Computed values

The removal of one surface atom as Ni(g) on NiAl(110) slab, initially bare, with Cl surface coverage of 17.3 atoms per square nanometre (0.92 nm² surface cell) was studied in rev-vdW-DF2//r2SCAN+rVV10 (remark: not checked against measurements; a rebuilt layer, which a real surface needn't reach; an upper bound; r2SCAN+rVV10's magnetism here may be an artefact), where its removal energy of the most easily removed site found, with surface species providing any ligands equals 4.82 eV.
Within r2SCAN on r2SCAN+rVV10 geometries, intact adsorbed O2 on Ru(0001)-(1×1)-H with H in all fcc hollows (adsorbate coverage of 0.99 per nm²) (remark: at best metastable, as a reacted form is lower; a bond of the surface opens) is found to have a post-adsorption work function φ of 5.29 eV.
the reaction Mo((CH3)3CN)2* → Mo(CH3C(CH2)(CH3)N)((CH3)3CN)* + H* on Mo/N-terminated β-Mo2N(001) was studied in rev-vdW-DF2 (remark: this method missed its lab check; the program warned about an electronic state), where its E_a from the adsorbed reactant equals 0.84 eV.
Within DFT (PBEsol), Ca-Zr co-doped wurtzite AlN with 8.33% Ca and 8.33% Zr on the cation sites ((0001) film, biaxial strain ε = -2%, one Al₄₀Ca₄Zr₄N₄₈ quasirandom cell, no domain walls) (remark: not checked against measurements) is found to have an e33 of 1.35 C m⁻², an e31 of -0.76 C m⁻², an e15 of -0.54 C m⁻² and a piezoelectric stress constant e31,f of a clamped thin film of -1.28 C m⁻².
An O atom (bonded to 1 In, 1 Ga and 2 Zn; 2.87 Å from the defect) at interstitial H (charge -1; as H on metal; nearest metals In at 1.8 Å, In at 2.0 Å, Ga at 2.7 Å, Zn at 2.7 Å and Zn at 3.0 Å) in amorphous InGaZnO₄ was studied in LAK on r2SCAN geometries (remark: such values missed their lab check; a learned potential made the glass; usually not the lowest form at this charge; includes a lasting rearrangement of the glass), where its nuclear quadrupole coupling constant C_Q of ¹⁷O equals 2.72 MHz.
wurtzite AlN with Ca on 8.33% of the cation sites and Si on 8.33% of the cation sites ((0001) film at -2% biaxial strain, one quasi-random Al40Ca4Si4N48 cell, uniform polarization reversal through the layered hexagonal structure) was studied in r2SCAN+rVV10, where its transition-state cell volume normalised by the number of cation sites equals 19.16 Å³, its c/a ratio in the transition-state geometry equals 1.518 and its theoretical energy band gap (at the transition state) equals 3.59 eV.
Within ωB97M-V//PBE0-D3(BJ), the gas-phase reaction Ni(CO)3 → Ni(CO)2 + CO (remark: this method missed its lab check) is found to have a reaction enthalpy for bond cleavage at 298 K of 125.1 kJ/mol, a ΔG_r at 298 K and 1 bar of 80 kJ/mol, a ΔG_r at 500 K and 1 bar of 48 kJ/mol and a ΔG_r at 700 K and 1 bar of 17 kJ/mol.
Within r2SCAN-D4//ωB97X-D3(BJ), the gas-phase dissociative electron attachment e⁻ + PH2(NHMe) → PH2 + NHMe⁻ (remark: not checked against measurements) is found to have a thermochemical threshold E_th(0 K) of 2.50 eV.